Simulation summary

- Nb$_2$Pt$_6$B (I4/mcm): r2SCAN+rVV10 formation energy -0.35 eV/atom
- BaLaAlTiO6 (P4bm): DFT (PBEsol) formation energy -3.28 eV/atom
- ordered Mg$_{0.8}$Zn$_{0.2}$O (C2/c): r2SCAN+rVV10 formation energy -2.74 eV/atom
- Hf$_{31}$RuO$_{64}$ (Cm): DFT (r2SCAN) formation energy -3.66 eV/atom
- Na2LiTi3C3 (Cmcm): DFT (r2SCAN) formation energy 0.14 eV/atom
- Si4O7S2 (C2/c): DFT (r2SCAN) formation energy -2.47 eV/atom
- ZrTaRu$_2$ (P4/mmm): HSEsol formation energy -0.64 eV/atom
- KPt$_4$ (P6$_3$/mmc): DFT (r2SCAN) formation energy 0.00 eV/atom